With HSE06 on r2SCAN geometries, we obtain for an O atom (bonded to 3 Ga; 2.73 Å from the defect) at an O vacancy (charge +2; the missing O was bonded to 3 Ga; nearest metals Ga at 1.8 Å, Ga at 1.9 Å, Ga at 2.6 Å, Ga at 3.2 Å and Ga at 3.3 Å) in amorphous GaZnO_x (Ga/Zn = 5/1) (remark: such values missed their lab check; a learned potential made the glass; includes a lasting rearrangement of the glass) an electric quadrupole coupling constant C_Q of the O-17 nucleus of 5.75 MHz. With rev-vdW-DF2, we obtain for N₂ on the Ti-ended clean TiN(111) slab (molecularly adsorbed at 1.08 per nm²) (remark: the same calculation in r2SCAN+rVV10 missed its lab check; the program warned about an electronic state) an adsorption energy (negative if bound) of -3.27 eV.